DFT results

With SevenNet-l3i5 (machine-learned potential), we obtain for Cd4S6SeZn3 (R3m) (under biaxial strain of +0.5% in the (0001) plane) (remark: without LO-TO splitting) a highest phonon wavenumber at q = 0 (without LO–TO splitting) of 307 cm^-1.
With DFT-r2SCAN, we obtain for NaScTe2 (P-3m1) an atomic volume of 29.1 Å^3/atom.
Calculations on ScSe2 (C2/m) with AM05 yield a calculated electronic band gap of 0.00 eV.
Calculations on C15 TaV2 (Fd-3m) (-3% uniaxial strain along [110]) with DFT (LDA) yield a density of electronic states g(E) within roughly 0.2 eV on either side of the Fermi level of 1.396 states/eV per atom.